At the LDA+U level, rhombohedral AlTiI₆ in R3, rhombohedral (fixed TiCrI₆ cell) shows a highest spin moment of any atom of 0.766 μB. According to WC, MgCo4O8 in R3m has a highest spin moment of any atom of 2.527 μB. At the r2SCAN level, Na2NiCl4 in I41/amd (spins alternating (001) planes) shows a highest spin moment of any atom of 1.562 μB and a relative energy E_rel (FM-initialized state taken as zero) of 3.92 meV per Ni atom. At the r2SCAN level, orthorhombic CrTlRbF₆ in Imma, orthorhombic shows a highest spin moment of any atom of 2.820 μB.